TbNi4Au (F-43m): theory against experiment

### Lattice constant a
| source | value | notes |
|---|---|---|
| lab | 7.094 Å | MgSnCu4 type, X-ray diffraction |
| lab | 7.074 Å | MgSnCu4 type, X-ray powder diffraction |
| DFT-PBEsol | 6.846 Å | calculated |